DFT results

ordered In₀.₅Ga₀.₅S (No. 160) was studied in DFT (LDA), where its mean electron effective mass equals 0.14 m_e.
CsRbSnFI₅ (No. 44) was studied in DFT-PBEsol, where its mean electron effective mass equals 0.22 m_e.
ordered In₀.₅GaAl₀.₅O₃ (No. 146) was studied in DFT (LDA), where its mean electron effective mass equals 0.26 m_e.
Within DFT-PBEsol, Ga2AlAs3 (Imm2) is found to have a mean electron effective mass of 0.04 m_e.
zinc metasilicate (No. 31) was studied in DFT-r2SCAN, where its mean electron effective mass equals 0.43 m_e.
Within DFT-PBEsol, ordered Ge₀.₅Si₀.₅O₂ (No. 113) ((100)-plane biaxial strain: +2.4%) is found to have a mean electron effective mass of 0.31 m_e.
As measured, SiO2 (amorphous) has an electron mass of 0.5 m_e (film, tunnelling effective mass, thermally grown thin oxide, Fowler-Nordheim tunnelling). α-quartz silicon(IV) oxide (No. 152) ((0001)-plane biaxial strain: -1.2%) was studied in DFT-PBEsol, where its mean electron effective mass equals 0.49 m_e.
Within GLLB-SC, ordered Cd₀.₂₅Zn₀.₇₅Se (No. 215) is found to have a mean electron effective mass of 0.12 m_e.
ordered Sn₀.₁Si₀.₄Ge₀.₅ (No. 119) was studied in GFN1-xTB (tight binding) (remark: doubtful: the gap is so narrow that the bands may be inverted), where its mean electron effective mass equals 0.24 m_e.
Y₂TlGaO₆ (No. 146) was studied in DFT-r2SCAN, where its mean electron effective mass equals 0.39 m_e.
Zn3SSeTe (P3m1) (+0.75% biaxial strain in the (0001) plane) was studied in GLLB-SC, where its mean electron effective mass equals 0.13 m_e.
Y₂BiSbO₇ (No. 74) (shear strain of +5.4% between the [001] and [010] directions) was studied in DFT-PBE, where its mean electron effective mass equals 0.74 m_e.
Pb₂ZrSnO₆ (No. 99) was studied in GLLB-SC, where its mean electron effective mass equals 0.40 m_e.
LiInNCl (No. 160) was studied in PBE+D3(BJ), where its mean electron effective mass equals 0.18 m_e.
calcium carbonate (No. 62) (under uniaxial strain of +1% in the [001] direction) was studied in DFT-PBE, where its mean electron effective mass equals 1.39 m_e.
Within DFT-PBE, PbAl2HfO6 (P4/mmm) (at 6 GPa) is found to have a mean electron effective mass of 0.51 m_e.
ordered SrZr₀.₅Ti₀.₅O₃ (No. 123) was studied in DFT-r2SCAN (remark: doubtful), where its mean electron effective mass equals 0.74 m_e.
Within DFT (LDA), PbMg₄Se₅ (No. 44) (remark: doubtful) is found to have a mean electron effective mass of 0.65 m_e.
Within DFT-PBE, ordered Hf₀.₅Zr₀.₅SiS₄ (No. 119) is found to have a mean electron effective mass of 0.36 m_e.
Within r²SCAN+D3(BJ), GeSnS2Se2 (P3m1) is found to have a mean electron effective mass of 0.37 m_e.
Within DFT-PBE, Cd₅HgS₃Se₃ (No. 8) (biaxially strained by +3% in the (001) plane, cell otherwise fixed) is found to have a mean electron effective mass of 0.04 m_e.
CsRbZrBr₃I₃ (No. 5) was studied in DFT-PBE (remark: doubtful), where its mean electron effective mass equals 1.41 m_e.
GaAl₂B₃N₆ (No. 8) (uniaxial ε_[100] = +3%, ε⊥ = 0) was studied in DFT-PBEsol, where its mean electron effective mass equals 0.57 m_e.
Within DFT (LDA), ordered CdS₀.₄Se₀.₄Te₀.₂ (No. 44) is found to have a mean electron effective mass of 0.06 m_e.
GeSc₂Se₂Te₂ (No. 5) (C2-ordered) was studied in AM05 (remark: doubtful: the gap is so narrow that the bands may be inverted), where its mean electron effective mass equals 0.48 m_e.
KY₂CuS₄ (No. 63) ((001)-plane biaxial strain: +0.5%) was studied in DFT-PBE (remark: doubtful: the differences between the cells may be largely numerical noise or rounding), where its mean electron effective mass equals 0.69 m_e.
Within DFT-PBEsol, ordered Ca₂AsCl₀.₂Br₀.₈ (No. 166) is found to have a mean electron effective mass of 0.43 m_e.
Within DFT-PBEsol, trigermanium tetranitride (No. 220) (under 15 GPa) is found to have a mean electron effective mass of 0.25 m_e.
A two-dimensional (2D) nanosheet of MoSSe (in-plane εxx = εyy = +1%) was studied in GFN1-xTB (tight binding), where its mean electron effective mass equals 0.55 m_e.
Sr2OCl2 (Cmmm) was studied in revPBE, where its mean electron effective mass equals 0.66 m_e.
Within DFT-PBE, HfSi3C4 (P-4m2) is found to have a mean electron effective mass of 0.38 m_e.
YDS (No. 11) (under uniaxial strain of -2% in the [100] direction) was studied in DFT-PBE, where its mean electron effective mass equals 0.49 m_e.